DFT results

amorphous In-Zn oxide (In:Zn = 2:1), O atom (bonded to 4 In; 3.95 Å from the defect) at interstitial H (charge +1; as a hydroxyl; nearest metals In at 2.6 Å, Zn at 2.6 Å, In at 2.7 Å, In at 2.7 Å and In at 3.0 Å) by LAK on r2SCAN geometries (remark: such values missed their lab check; a learned potential made the glass; includes a lasting rearrangement of the glass) -> oxygen-17 quadrupolar coupling C_Q 2.44 MHz